Computed values

At the r2SCAN level, the (010) ZrCoSi surface [Pnma] (7.6 Å thick) shows an E_surf of 2.59 J/m².
According to DD-RSH-CAM, substitutional selenium on the tellurium site (Se_Te) in Rb2ZnTe2 [Ibam] (sublattice concentration 1/12) has a computed maximum bandgap in the neighbourhood of the Fermi energy of 3.580 eV and a computed highest occupied to lowest unoccupied eigenvalue gap of 3.580 eV.
At the r²SCAN-L level, a neutral missing titanium atom (v_Ti) in TiMo2Al2 [P4/mbm] (supercell of 30 atoms) shows an electronic DOS in a window of about ±0.4 eV centered on the Fermi energy of 0.492 states/eV per atom.
According to PBEsol, BaCaCdAsBi [Cmc21] has a computed direct gap E_g,dir of 0.209 eV.
At the N12-SX level, an isolated sheet of Sn3Se3S shows a computed maximum bandgap in the neighbourhood of the Fermi energy of 0.700 eV and a computed highest occupied to lowest unoccupied eigenvalue gap of 0.700 eV.
At the HSE06 level, NbMoCo4 [P-3m1] shows an electronic DOS in a window of about ±0.4 eV centered on the Fermi energy of 0.530 states/eV per atom and a spin polarization near E_F of -14.24 %.
At the HSE06+D3(BJ) level, NbOBr2 [P-1] shows a computed direct gap E_g,dir of 1.937 eV.
According to r2SCAN, the (110) SrCaGe surface [F-43m] (10.4 Å thick) has an avg. NN distance r_NN of 3.098 Å, a vertical distance between the film's topmost and bottommost nuclei of 8.177 Å and a minimum nearest-neighbour distance of 2.994 Å.
At the HSE03 level, TiTaMo2 [Cmcm] shows an electronic DOS in a window of about ±0.2 eV centered on the Fermi energy of 1.143 states/eV per atom.
According to PBEsol, a (100) film of Y2Pd2In (about 8 Å thick, with Ge for the outermost Pd) has an E_vac − E_F of 3.52 eV.
According to LDA, a neutral missing zinc atom (v_Zn) in Cu9ZnGa2 [P4/mmm] (relative to the pure elements, supercell of 48 atoms) (remark: doubtful: it includes the strain energy of another functional's geometry) has a formation energy E_f of 1.71 eV.
According to BEEF-vdW, Co substituting for Ni (next to 2 Ni and 10 Pt) in Pt13Ni3 [Amm2] (1 in 6) has an electronic DOS in a window of about ±0.4 eV centered on the Fermi energy of 1.381 states/eV per atom, a spin polarization near E_F of -27.99 %, a total spin magnetic moment of the cell of 13.6 μB and a largest single-site spin moment (m_max) of 2.090 μB.
At the SCAN+rVV10 level, Ba2LaNbO6 [C2/m] shows a computed bandgap energy of 3.61 eV.
At the r2SCAN level, Ti2TaGe6 [C222] shows an E_form of -0.34 eV atom⁻¹.
According to LDA, La8As3PSe4 [R-3m] has an electronic DOS in a window of about ±0.4 eV centered on the Fermi energy of 0.384 states/eV per atom.
According to GW (G₀W₀@r²SCAN), a neutral missing molybdenum atom (v_Mo) (next to 4 S and 2 Te) in Mo4S3Se2Te3 [Pm] (supercell of 24 atoms) has a computed maximum bandgap in the neighbourhood of the Fermi energy of 0.415 eV and a computed highest occupied to lowest unoccupied eigenvalue gap of 0.415 eV.